Simulation summary

Task: estimate the DFT (PBEsol) result for Zr2CoRuSi2 (#12).
Answer: density of states within about 0.2 eV of the Fermi level 0.574 states/eV per atom, shear modulus (Hill average) 104.7 GPa, Young's modulus (Hill average) 266.0 GPa, Poisson's ratio (Hill average) 0.271, longitudinal speed of sound in a polycrystal 6.755 km/s and transverse speed of sound in a polycrystal 3.788 km/s

Task: estimate the DFT (r2SCAN) result for PdPt2Al4 (#12).
Answer: density of states within about 0.2 eV of the Fermi level 0.337 states/eV per atom

Q: What does GFN1-xTB (tight binding) give for C2GeSi (R3m)?
A: The density of states within about 0.2 eV of the Fermi level is 0.296 states/eV per atom.

Q: What does HSEsol give for ordered LaAu2ZnAl0.5Ga0.5 (#21) (+5.4% shear strain between [100] and [010]) (remark: doubtful: the k-mesh, or the interpolation on it, may be too coarse)?
A: The density of states within about 0.2 eV of the Fermi level is 0.524 states/eV per atom.